Mg<sub>2</sub>Cd<sub>2</sub>TeS<sub>3</sub> (Pm, no. 6) by PET-MAD-S 1.6 (machine-learned potential) -> aggregate shear-wave velocity V<sub>S</sub> 1.786 km/s, Debye temperature (elastic) 197.2 K
InGa<sub>3</sub>PSb<sub>3</sub> (P3m1, no. 156), -1% uniaxial strain along [0001] by PET-OMat-S (machine-learned potential) -> cell volume per atom 29.1 Å³ per atom
AlRhF6 (R-3) by PET-MAD-S 1.6+D3(BJ) (machine-learned potential) -> c<sub>44</sub> 81.38 GPa, Poisson's ratio ν<sub>H</sub> in the Hill approximation 0.158, speed of sound (longitudinal, polycrystalline) 5.162 km/s, aggregate shear-wave velocity V<sub>S</sub> 3.290 km/s, Debye temperature (elastic) 485.6 K
KLiSO<sub>4</sub> (F-43m, no. 216) by HSE06+BSE -> E<sub>B</sub> of the lowest-lying direct exciton 1.487 eV, BSE refractive index at 589 nm 1.529; vs expt.: KLiSO4 (hexagonal 6, P63): refractive index = 1.474 (at 546 nm, in the basal plane)
AuInAg<sub>2</sub> (P4mm, no. 99), on the lattice of AuInSn2 by r²SCAN+D3(BJ)-ATM -> calculated band gap 0.00 eV
Ga<sub>3</sub>AlPAs<sub>3</sub> (P3m1, no. 156), +1% biaxial strain in the (0001) plane by PBEsol -> cell volume per atom 22.4 Å³ per atom
ZrRu<sub>3</sub>B (Pm-3m, no. 221) by HSE06 (remark: without LO-TO splitting) -> highest optical phonon frequency at Γ 650 1/cm
CaReF<sub>6</sub> (R-3, no. 148) by r2SCAN -> calculated band gap 2.55 eV
ScAg<sub>5</sub>Si (P4/mmm, no. 123), on the lattice of ScPt5Si by PBEsol -> room-temperature resistivity 11.9 uOhm cm
SrMgPt<sub>2</sub>Si<sub>2</sub> (P-3m1, no. 164) by PBEsol -> compression modulus 98 GPa
CdZn3Se4 (R3m) by PBEsol -> cell volume per atom 23.7 Å³ per atom
stannite Cu<sub>2</sub>HgSnS<sub>4</sub>, +2% uniaxial strain along [110] by r2SCAN -> lowest zone-centre optic mode frequency (negative when imaginary) 43.21 1/cm